Simulation summary

Crystal; Symmetry; Case; Method; Remark; Result
ScCu8Sn3; P3m1; -; MS-PBEl; -; density of states within about 0.4 eV of the Fermi energy 0.354 states/eV per atom
Hf2Zr3C2N3; R3m; -; r²SCAN+SOC; doubtful; density of states within about 0.4 eV of the Fermi energy 0.211 states/eV per atom
CrIr3; Pm-3m; -; r²SCAN+rVV10; -; "density of states within about 0.4 eV of the Fermi energy 0.686 states/eV per atom; spin polarization ratio near the Fermi energy 35.87 %; maximum local spin moment 2.373 μB"
CuSbSe; P213; Cu-site Mn, 12.5% Mn-doped; BEEF-vdW; -; "density of states within about 0.4 eV of the Fermi energy 0.435 states/eV per atom; spin polarization ratio near the Fermi energy -18.92 %; cell spin magnetic moment 1.732 μB; maximum local spin moment 2.294 μB"
HfSeTe; Cm; -; HSE06+D3(BJ); -; density of states within about 0.4 eV of the Fermi energy 0.109 states/eV per atom
Mg7In; Fm-3m; Ga substituting for In, 1 in 8; HSE06; doubtful; density of states within about 0.4 eV of the Fermi energy 0.359 states/eV per atom
SrCa2Au; P4/mmm; neutral Ca monovacancy, supercell size: 32 atoms; LDA; -; density of states within about 0.4 eV of the Fermi energy 0.912 states/eV per atom
Ba2RhBiN; P4/mmm; O substituting for N, 1 in 6; HSE06; -; density of states within about 0.4 eV of the Fermi energy 0.264 states/eV per atom
TaMo8; I4/mmm; Pb substituting for Mo (next to 6 Mo and 2 Ta), 1 in 24; HISS; -; density of states within about 0.4 eV of the Fermi energy 0.422 states/eV per atom
Hf2TaS2Se4; P3m1; neutral Ta monovacancy, supercell size: 36 atoms; r²SCAN+D3(BJ); -; density of states within about 0.4 eV of the Fermi energy 0.174 states/eV per atom
Ta3TiVC5; I4mm; -; HSE06; -; density of states within about 0.4 eV of the Fermi energy 0.313 states/eV per atom
Ti3InN; Cmmm; S substituting for N, 1 in 6; WC; -; density of states within about 0.4 eV of the Fermi energy 0.710 states/eV per atom
TiCoPtGa; R3m; Si substituting for Ga, 1 in 8; PBEsol; -; "density of states within about 0.4 eV of the Fermi energy 0.605 states/eV per atom; spin polarization ratio near the Fermi energy -0.71 %; cell spin magnetic moment 0.155 μB; maximum local spin moment 1.256 μB"
SrCa8Mg4; C2/m; Ca-site Ta (14-fold site), 1-in-16 replacement; HSE06; -; density of states within about 0.4 eV of the Fermi energy 0.854 states/eV per atom
Hf4VC5; R-3m; neutral C vacancy (site 2 of 3), 30-atom cell; r2SCAN; -; density of states within about 0.4 eV of the Fermi energy 0.205 states/eV per atom
LaIr2Ge; I41/amd; -; r2SCAN; -; density of states within about 0.4 eV of the Fermi energy 0.379 states/eV per atom
Li2CdCoN2; Cm; -; AM05; -; density of states within about 0.4 eV of the Fermi energy 0.511 states/eV per atom
SrRh2Ga2; I4/mmm; neutral Sr monovacancy, supercell size: 25 atoms; PBEsol; -; density of states within about 0.4 eV of the Fermi energy 0.289 states/eV per atom
HfIrCu4; F-43m; neutral Cu antisite on the Ir site, supercell size: 24 atoms; r²SCAN+SOC; -; density of states within about 0.4 eV of the Fermi energy 0.525 states/eV per atom
A15 wolfram; -; Ti at a substitutional site (14-fold site), 12.5% Ti-doped; TASK; -; density of states within about 0.4 eV of the Fermi energy 0.596 states/eV per atom
AuIn2; Fm-3m; Rh substituting for In, 1 in 16; r2SCAN; doubtful; density of states within about 0.4 eV of the Fermi energy 0.394 states/eV per atom
Hf3TiSe6Te2; P2/m; Sb substituting for Se (next to 3 Hf), 1 in 24; HSE06+D3(BJ); -; density of states within about 0.4 eV of the Fermi energy 0.187 states/eV per atom
L21 Ni2CuSn; -; -; WC; -; density of states within about 0.4 eV of the Fermi energy 0.592 states/eV per atom
CaNi5; P6/mmm; neutral H interstitial, supercell size: 36 atoms; HISS; -; "density of states within about 0.4 eV of the Fermi energy 0.215 states/eV per atom; spin polarization ratio near the Fermi energy -16.51 %; cell spin magnetic moment 21.57 μB; maximum local spin moment 0.929 μB"